Simulation summary

When Zr8BC7 (space group Fm-3m) is calculated with r²SCAN, the ΔE_f is -0.92 eV per atom.